Computed values

At the HSE level, Cd₂B (cadmium boride) (P-3m1) (on the lattice of Mg2B) shows a density of states within about 0.2 eV of the Fermi level of 0.213 states/eV per atom.